We ran r2SCAN on the Ta-Ga-Al compound TaGa2Al [I4/mmm] and found that its B0 is 141 GPa.
When TiVO4 (titanium vanadium oxide) [I4_1md] is calculated with r2SCAN+U, the B0 is 256 GPa.
When SrNi2Si2N [I4/mmm] is calculated with r2SCAN, the B0 is 135 GPa.
When InNbTeO5(TeO3) [Pca2_1] is calculated with r2SCAN, the B0 is 77 GPa.